Q: What does PET-MAD, by classical dynamics give for As<sub>5</sub>La<sub>6</sub>Se in C2/m (temperature: 1800)?
A: The mean linear thermal expansion coefficient from 300 to 1800 K by molecular dynamics with a universal interatomic potential is 12.1 ppm/K.